Relaxed structures from a DFT study of a free-standing (101) film of 8 cation layers cut from polar orthorhombic (Pca21) HfO2; polar axis c, with 1 × (O added as a peroxide) on each face per 36 Å² cell

They can include metastable forms, forms that only their symmetry keeps from distorting, and reference structures, such as a clean host or a free molecule. Many lattices were held, and may come from another functional. Learned potentials proposed many of the starting structures, and made any amorphous part.

A film (16 Hf and 34 O atoms), relaxed in r2SCAN+rVV10:
50
Lattice="5.0147 0 0 0 7.2581 0 0 0 28.6" pbc="T T F"
O 4.516 1.351 6.975
O 4.53 2.816 7.103
O 2.287 5.682 7.443
O 2.001 2.117 7.595
Hf 1.185 0.216 7.771
Hf 1.123 4.035 7.831
O 4.91 5.807 7.829
Hf 3.61 2.079 8.983
O 2.599 0.164 9.305
O 2.513 3.912 9.293
Hf 3.614 5.631 9.333
O 0.232 0.911 9.401
O 5.01 3.759 9.567
O 2.756 2.05 10.933
O 4.782 6.188 10.907
Hf 1.283 0.283 11.181
Hf 1.433 3.668 11.235
O 2.362 5.563 11.182
O 0.359 2.012 11.795
O 2.543 0.239 12.805
O 0.361 4.438 12.817
Hf 3.771 5.667 12.788
O 2.751 3.65 12.963
Hf 3.792 1.845 13.073
O 0.008 0.002 13.322
O 2.782 5.667 14.587
O 4.884 2.49 14.658
Hf 1.419 3.8 14.664
O 2.486 1.749 14.825
Hf 1.425 7.217 14.863
O 0.367 5.424 15.365
O 2.616 3.764 16.269
O 0.295 0.574 16.433
Hf 3.778 1.951 16.549
Hf 3.81 5.345 16.696
O 2.749 7.18 16.687
O 4.922 3.554 17.147
Hf 1.385 0.022 18.293
O 2.561 2.018 18.261
O 2.324 5.231 18.381
O 4.812 5.922 18.475
Hf 1.174 3.516 18.775
O 0.12 1.531 18.895
O 2.543 0.056 19.925
Hf 3.563 5.404 20.108
Hf 3.628 1.887 20.195
O 4.805 3.75 20.162
O 2.41 3.578 20.458
O 4.498 6.571 21.42
O 4.395 0.726 21.625
